Computed values

Calculations on Se substituting for I in BeZnI4 in C2 (1 in 24) with r2SCAN+D3(BJ) yield a ΔE_sub of 1.58 eV.